First-principles data

We ran LDA on Si3C2Ge (space group P3m1) and found that its density of states N(E) averaged over approximately EF ± 0.4 eV is 0.245 states/eV per atom.
We ran bond-order (force field) on ZnCdTe2 (space group P-4m2) (+1.2% biaxial strain in the (001) plane) and found that its lowest zone-centre optic mode frequency (negative when imaginary) is 90.34 cm⁻¹.